{"formula": "GeSiN2O", "sg": "P21", "case": "neutral Li interstitial, 30-atom cell, from the pure elements", "xc": "LDA", "remark": "doubtful: it includes the strain energy of another functional's geometry", "ΔE_f [eV]": -0.1}